At the r²SCAN with HSE06 band edges level, the Nd vacancy (VNd) in NdBi2O4Br (No. 123) (in the growth limit that most favours this defect) (remark: further charges may be stable) shows a formation energy ΔE_f with the Fermi level at the center of the bandgap of 5.25 eV.
At the r²SCAN+rVV10 with HSE06 band edges level, Cl replacing S (ClS) in Ta2Sb2S7 (No. 44) (4d (0, 0.39, 0.58), growth limit minimizing the defect's ΔH_f) (remark: further charges may be stable) shows a formation energy ΔE_f with the Fermi level at the center of the bandgap of 0.97 eV.
According to r²SCAN with HSE06 band edges, the Y vacancy (VY) in Y2(CN2)3 (No. 12) (at the chemical potentials of the host's decomposition phases) (remark: further charges may be stable) has a formation energy ΔE_f with the Fermi level at the center of the bandgap of 5.88 eV.
According to r²SCAN with HSE06 band edges, La replacing Sr (LaSr) in Sr2Al6O11 (No. 58) (Wyckoff position 4g (0.38, 0.64, 0), chemical potential limit giving the lowest defect formation energy) (remark: further charges may be stable) has a formation energy ΔE_f with the Fermi level at the center of the bandgap of -0.90 eV.